formula	system	method	remark	Ir-C bond length in the transition state (breaking bond) [Å]	ν_imag of the transition state (magnitude, slab frozen) [cm⁻¹]	q_ads(TS), net Bader charge [e]	ZPVE correction to the forward barrier height [eV]
reaction Ir(C2H4)2(acac)* → Ir(C2H4)2* + acac* on Ir(111) precovered with 2.5 acac per nm²	1.61 nm² cell, acac: acetylacetonate	rev-vdW-DF2	the barrier may be far too high, as the path may not begin at the reactant's lowest pose	2.50	47	-0.41	-0.04